| Formula | Symmetry | System | Method | Remark | Result |
|---|---|---|---|---|---|
| gaseous AlI2 | - | name: aluminium diiodide | binary-encounter-Bethe (BEB) theory on G0W0 levels//ωB97X-D3(BJ) | not checked against measurements | total electron-impact ionization cross section at 10 eV 0.322 Å²; total electron-impact ionization cross section at 12 eV 2.05 Å²; total electron-impact ionization cross section at 15 eV 5.14 Å²; total electron-impact ionization cross section at 20 eV 8.97 Å²; total electron-impact ionization cross section at 30 eV 13.0 Å²; total electron-impact ionization cross section at 50 eV 14.8 Å² |
| hydroxylated (-111) face of monoclinic-phase HfO2 with singly coordinated OH at 2.3 nm⁻² and bridging OH at 2.3 nm⁻² | - | band of the antisymmetric deformation of CH3 bonded to S (2 modes per cell) at the reacting site after the step OH* + MeSO3H → O3SMe* + H2O, 1.3 nm² per periodic cell | r2SCAN+rVV10 | not checked against measurements; the product may have lower forms | infrared intensity (per cell, field normal to the surface) 1.2 km/mol |
| hexagonal tantalum nitride | P-62m, No. 189 | (10-10) facet, ε-phase structure, 18.0 Å slab, with a stepped cut in a cell of 2.91 × 10.40 Å, on one of the slab's two faces, for the N atom 0.26 Å below the outermost atom | r2SCAN | r2SCAN probably overstates the clean faces' magnetism; may depend on the slab's thickness | Bader charge -1.63 e; shortest N-Ta distance 2.088 Å |
| W_6 cluster on the bare TiSi2(001) surface of the C54 phase | - | non-reacted adsorption configuration | r2SCAN+rVV10 | this method missed its lab check; rests on an intact structure that is metastable against reacting with the surface; the thin slab distorts; the surface is metastable, as it has a lower form | energy of the heaped or upright form less the flat-lying form -0.19 eV |
| HCl on the Al-terminated (100) surface of RuAl precovered with 5.6 Cl/nm² | - | slab cell with a surface area of 1.07 nm² | RPBE//rev-vdW-DF2 | the same calculation in rev-vdW-DF2 missed its lab check on clean surfaces; an adsorbed state may be short-lived; the search may have missed a lower arrangement of the layer | adsorption energy (negative if bound) -0.26 eV |
| individual Na atom on the (111) surface of Ni | - | - | r2SCAN+rVV10 | this method missed its lab check on barriers; a barrier under about 0.01 eV isn't resolved | hopping diffusion barrier in the easiest direction 0.005 eV |
| gas-phase dissociative ionization e⁻ + SeCl(NEt2) → SeCl⁺ + NEt2 + 2 e⁻ | - | - | CCSD(T)//ωB97X-D3(BJ) | not checked against measurements | thermochemical threshold energy at 0 K 11.72 eV |
| H-capped 4H-SiC(000-1) with 12.2 H per nm² swapped for I (one H on every top C before exchange) | - | 0.98 nm² slab cell | r2SCAN+rVV10 | a rebuilt layer, which a real surface needn't reach; on the hexagonally stacked one of this polytype's two terraces | mean Bader charge before the modification (lifted surface Si bonded to 3 I of the added atoms) 2.91 e; mean Bader charge after the modification (lifted surface Si bonded to 3 I of the added atoms) 2.31 e; mean length of the intact back bonds to C before the modification (lifted surface Si bonded to 3 I of the added atoms) 1.873 Å; mean length of the intact back bonds to C after the modification (lifted surface Si bonded to 3 I of the added atoms) 1.730 Å |
| amorphous oxide with a metal composition of In:Ga:Zn = 1:4:1 | - | In atom (bonded to 6 O; 3.72 Å from the defect) at interstitial H (charge -1; as H on metal; nearest metals In at 1.8 Å, In at 3.0 Å, Ga at 3.1 Å, Ga at 3.2 Å and Ga at 3.2 Å) | r2SCAN | such values missed their lab check, which had only other elements; a learned potential made the glass; usually not the lowest form at this charge; includes a lasting rearrangement of the glass | quadrupole coupling C_Q of ¹¹⁵In -135 MHz; field-gradient asymmetry η 0.86 |
| amorphous In-Ga oxide (In:Ga = 2:1) | - | O atom (bonded to 4 In at 2.12 to 2.39 Å), defect-free, quenched sample 3 | HSE06 on r2SCAN geometries | such values missed their lab check; a learned potential made the glass | quadrupole coupling C_Q of ¹⁷O -3.44 MHz |
| argutite (germanium dioxide) | - | Cu incorporated on the Ge sublattice (CuGe), charge 0, spin 3/2, about Cs symmetry, nucleus: Cu with 6 O at 1.90 to 1.98 Å, part of the defect and with the most spin | DD-PBE0 on HSE06 geometries | transition-metal guests' couplings missed their lab check; the orbital term is left out, and may be large | axial ⁶³Cu hyperfine coupling b (A∥ = a + 2b) -10.2 MHz |
| wurtzite GaN | P63mc | Os on Ga's site, charge 0, spin 1/2, about Cs symmetry, nucleus: N with 3 Ga at 1.92 to 1.96 Å and 1 Os at 2.05 Å, 2.05 Å from the atom with the most spin, mean of 2 alike | HSE06 | - | isotropic ¹⁴N hyperfine coupling a 10.1 MHz; axial ¹⁴N hyperfine coupling b (A∥ = a + 2b) 3.07 MHz; quadrupole coupling eQVzz/h of ¹⁴N 0.72 MHz; field-gradient asymmetry η 0.19; net spin on the atom (in its Voronoi cell) 0.059 electrons; net s spin on the atom (in its PAW sphere) 0.004 electrons |
| adsorbate-free TiC(100) | - | ordered monolayer of the carboxylic acid C13H26O2 (R-COOH → RCOO* + ½ H2, R = dodecyl), 3.57 molecules per square nanometre, with 1 in the computational cell | rev-vdW-DF2 | this kind of calculation missed its lab check | monolayer thickness (from the uncoated surface's top atom to the molecules', not counting H) 12.5 Å |
| sapphire (alumina) | - | Si incorporated on the Al sublattice paired with an O self-interstitial (Si(Al)–O(i)), charge 0, spin 1/2, about C1 symmetry, nucleus: Al with 6 O at 1.83 to 2.03 Å, 1.85 Å from the atom with the most spin | PBEsol on HSE06 geometries | this charge is never the stable one | quadrupole coupling eQVzz/h of ²⁷Al 9.37 MHz; net spin on the atom (in its Voronoi cell) -0.005 electrons |
| [Cu(C6H15NO3)(H2O)]²⁺ + e⁻ ⇌ [Cu(C6H15NO3)(H2O)]⁺ couple (aq) | - | ligand, in any protonation state: triethanolamine | PBE0-D3(BJ)/SMD//B3LYP-D4 with 12 explicit outer waters | the method's mean absolute error on like measurements is 0.19 V | standard reduction potential vs SHE -0.05 V |
| film of ZrO2 on SiO2-covered Si(001) | - | Si atom (bonded to 3 Si at 2.39 to 2.44 Å; 0.0 Å from the defect's centre; 0.2 Å into the Si from the Si/SiO2 interface at the channel's upper face) at a Si dangling bond (backed by three Si) (charge -1; 0.2 Å into the Si from the Si/SiO2 interface at the channel's upper face) in a stack | PBEsol ΔSCF on HSE06 geometries | atoms' shifts narrowly missed their lab check; one small model of the interface; the frozen core made Si's shifts 12% too large in test molecules | core-level Si 2p binding-energy shift (relative to the same atom without the defect) -1.23 eV; initial-state part of the Si 2p shift (relative to the same atom without the defect) -0.98 eV; final-state (screening) part of the Si 2p shift (relative to the same atom without the defect) -0.25 eV |